Mn₂Rb₂Sb₂O₇ (Imm2, #44) | PBE+U | energy of formation -1.79 eV/atom